Computed values

Q: What does r2SCAN meta-GGA give for Ta2Al2GeSi (Amm2)?
A: The ΔHf is -0.26 eV atom⁻¹.

Q: What does r2SCAN meta-GGA give for trigonal GaTaW8Se3S15 (P-3m1, #164)?
A: The magnetic moment per atom is 0.00 μB/atom.

Task: estimate the r2SCAN meta-GGA result for a neutral O vacancy in monoclinic lanthanum titanium vanadium oxide (La2TiVO6) (P2_1/c, #14) (μ_O at the O-rich limit).
Answer: ΔEf 5.91 eV

Q: What does r2SCAN meta-GGA give for SrRuGe3 (I4mm)?
A: The crystal density is 6.66 g/cc, the decomposition energy (negative if stable) is 63 meV per atom, the energy of cohesion is 4.37 eV atom⁻¹ and the density of states at the Fermi level is 0.53 per eV per atom.